DFT results

## PdCu4In (F-43m)
HISS results
N(E) within ~0.4 eV of E_F: 0.234 states/eV per atom

## Hf3Ti2N5 (I4/mmm), Pb_Hf (site 2 of 2), 1 in every 15 substituted
GGA-PBEsol results
N(E) within ~0.4 eV of E_F: 0.388 states/eV per atom

## Y2CrPt3Si4 (P-4m2), neutral V_Pt (5-fold site), cell size N_atoms = 30
GGA-PBEsol results
N(E) within ~0.4 eV of E_F: 0.423 states/eV per atom
electron spin polarization in an energy window around E_F: -2.12 %
total magnetic moment per cell: 6.259 Bohr magnetons
highest spin magnetic moment among all atomic sites: 2.113 Bohr magnetons

## famatinite Cu3SbS4 (I-42m), P_Sb, 1 in every 4 substituted
SCAN+rVV10 results
N(E) within ~0.4 eV of E_F: 0.204 states/eV per atom

## TaSi2C3 (Cm), neutral Si_i, cell size N_atoms = 36
r²SCAN results
N(E) within ~0.4 eV of E_F: 0.168 states/eV per atom

## Sr2In (P31m), Hg_In (6-fold site), 1 in every 9 substituted
r²SCAN+D3(BJ)-ATM results
N(E) within ~0.4 eV of E_F: 0.868 states/eV per atom

## Heusler FeCo2Ge (Fm-3m)
DFT-LDA results
N(E) within ~0.4 eV of E_F: 1.285 states/eV per atom
highest spin magnetic moment among all atomic sites: 2.661 Bohr magnetons

## NbGe2 (P6422)
DFT-LDA results
N(E) within ~0.4 eV of E_F: 0.359 states/eV per atom

## Sr8In2P (P-1), neutral V_Sr (6-fold site), cell size N_atoms = 33
r²SCAN results
N(E) within ~0.4 eV of E_F: 0.807 states/eV per atom

## Hf2V3Rh (R-3m), neutral Rh-on-Hf antisite, 24-atom cell
HSE03 results
N(E) within ~0.4 eV of E_F: 0.769 states/eV per atom

## NbSnS3Se (P3m1), Bi_Sn (next to 6 S), 1 in every 6 substituted
BEEF-vdW results
N(E) within ~0.4 eV of E_F: 0.438 states/eV per atom

## Mg5Ag2Zn (Pbam), neutral V_Mg (next to 4 Ag, 8 Mg and 2 Zn), cell size N_atoms = 32
r²SCAN+rVV10 results
N(E) within ~0.4 eV of E_F: 0.284 states/eV per atom